Calculated properties

- BaAg4Si2 (space group Cmmm): r2SCAN interband ε2 (0.5 eV) 45, interband ε2 (0.75 eV) 23, interband ε2 (1 eV) 15, interband ε2 (1.25 eV) 11, interband ε2 (1.5 eV) 11, interband ε2 (2 eV) 12
- Sr6Zn5In (space group Cmmm): r2SCAN interband ε2 (0.5 eV) 68, interband ε2 (0.75 eV) 44, interband ε2 (1 eV) 21, interband ε2 (1.25 eV) 12, interband ε2 (1.5 eV) 11, interband ε2 (2 eV) 12
- Fe3Al (space group Immm): r2SCAN interband ε2 (0.5 eV) 41, interband ε2 (0.75 eV) 33, interband ε2 (1 eV) 28, interband ε2 (1.25 eV) 23, interband ε2 (1.5 eV) 19, interband ε2 (2 eV) 17
- In6Ir4La (space group No. 121): r2SCAN interband ε2 (0.5 eV) 91, interband ε2 (0.75 eV) 43, interband ε2 (1 eV) 25, interband ε2 (1.25 eV) 22, interband ε2 (1.5 eV) 20, interband ε2 (2 eV) 15
- LaMg2 (space group P63/mmc): r2SCAN interband ε2 (0.5 eV) 105, interband ε2 (0.75 eV) 69, interband ε2 (1 eV) 40, interband ε2 (1.25 eV) 32, interband ε2 (1.5 eV) 25, interband ε2 (2 eV) 16
- RuZr6Sb2 (space group No. 189): r2SCAN interband ε2 (0.5 eV) 60, interband ε2 (0.75 eV) 43, interband ε2 (1 eV) 34, interband ε2 (1.25 eV) 31, interband ε2 (1.5 eV) 28, interband ε2 (2 eV) 21
- Heusler SnPd2Tb: r2SCAN interband ε2 (3 eV) 8.9, interband ε2 (5 eV) 11
- Ga3Au4CaBa2 (space group No. 115): r2SCAN interband ε2 (3 eV) 6.4, interband ε2 (5 eV) 5.7
- MgCu2-type Pd2Ba: r2SCAN interband ε2 (0.5 eV) 8.4, interband ε2 (0.75 eV) 22, interband ε2 (1 eV) 16, interband ε2 (1.25 eV) 16, interband ε2 (1.5 eV) 18, interband ε2 (2 eV) 24
- Co4PrB (space group No. 191): r2SCAN interband ε2 (3 eV) 16, interband ε2 (5 eV) 7.4
- RuMoHf2 (space group No. 123): r2SCAN interband ε2 (0.5 eV) 82, interband ε2 (0.75 eV) 33, interband ε2 (1 eV) 16, interband ε2 (1.25 eV) 16, interband ε2 (1.5 eV) 17, interband ε2 (2 eV) 19
- CuPd2Mg8 (space group No. 12): r2SCAN interband ε2 (0.5 eV) 111, interband ε2 (0.75 eV) 56, interband ε2 (1 eV) 34, interband ε2 (1.25 eV) 25, interband ε2 (1.5 eV) 18, interband ε2 (2 eV) 12
- Au3Pd4Zr (space group No. 139): r2SCAN interband ε2 (0.5 eV) 66, interband ε2 (0.75 eV) 47, interband ε2 (1 eV) 29, interband ε2 (1.25 eV) 29, interband ε2 (1.5 eV) 29, interband ε2 (2 eV) 32
- AlCa4P (space group No. 13): r2SCAN interband ε2 (3 eV) 6.5, interband ε2 (5 eV) 3.7
- In3Mg4 (space group No. 139): r2SCAN interband ε2 (0.5 eV) 116, interband ε2 (0.75 eV) 67, interband ε2 (1 eV) 51, interband ε2 (1.25 eV) 62, interband ε2 (1.5 eV) 40, interband ε2 (2 eV) 18
- Cu3Ag (space group P4/mmm): r2SCAN interband ε2 (3 eV) 5.7, interband ε2 (5 eV) 5.4
- Au2Sb (space group No. 63): r2SCAN interband ε2 (3 eV) 8.2, interband ε2 (5 eV) 4.1
- Sn2Pd4Mg (space group No. 166): r2SCAN interband ε2 (3 eV) 5.8, interband ε2 (5 eV) 6.1
- CaCuSi (space group I41md): r2SCAN interband ε2 (0.5 eV) 15, interband ε2 (0.75 eV) 9.0, interband ε2 (1 eV) 9.4, interband ε2 (1.25 eV) 21, interband ε2 (1.5 eV) 21, interband ε2 (2 eV) 14
- MgZn2-type Re2Sc: r2SCAN interband ε2 (0.5 eV) 64, interband ε2 (0.75 eV) 56, interband ε2 (1 eV) 50, interband ε2 (1.25 eV) 44, interband ε2 (1.5 eV) 44, interband ε2 (2 eV) 32
- Sn3In8 (space group No. 12): r2SCAN interband ε2 (3 eV) 6.3, interband ε2 (5 eV) 1.2
- Sc2Ca2Si2O (space group No. 139): r2SCAN interband ε2 (3 eV) 11, interband ε2 (5 eV) 5.6
- Au4Mg2YCa (space group No. 166): r2SCAN interband ε2 (3 eV) 4.2, interband ε2 (5 eV) 4.8
- Al2Ga5Zn4 (space group No. 12): r2SCAN interband ε2 (3 eV) 11, interband ε2 (5 eV) 2.0
- Ru4Sc3Th (space group No. 166): r2SCAN interband ε2 (3 eV) 16, interband ε2 (5 eV) 14
- La2IrAl3 (space group P63/mmc): r2SCAN interband ε2 (0.5 eV) 24, interband ε2 (0.75 eV) 32, interband ε2 (1 eV) 25, interband ε2 (1.25 eV) 24, interband ε2 (1.5 eV) 23, interband ε2 (2 eV) 31
- Ga3AgMg4 (space group No. 51): r2SCAN interband ε2 (3 eV) 12, interband ε2 (5 eV) 1.9
- RhMg2Ge (space group No. 160): r2SCAN interband ε2 (3 eV) 8.9, interband ε2 (5 eV) 7.4
- Zn2PtMg (space group No. 225): r2SCAN interband ε2 (3 eV) 11, interband ε2 (5 eV) 5.1
- Rh2Ni (space group No. 129): r2SCAN interband ε2 (0.5 eV) 191, interband ε2 (0.75 eV) 100, interband ε2 (1 eV) 70, interband ε2 (1.25 eV) 60, interband ε2 (1.5 eV) 47, interband ε2 (2 eV) 27
- NbZr4Te4 (space group No. 87): r2SCAN interband ε2 (0.5 eV) 52, interband ε2 (0.75 eV) 37, interband ε2 (1 eV) 29, interband ε2 (1.25 eV) 25, interband ε2 (1.5 eV) 24, interband ε2 (2 eV) 13
- Ag6ZnSn (space group P-1): r2SCAN interband ε2 (3 eV) 6.1, interband ε2 (5 eV) 3.6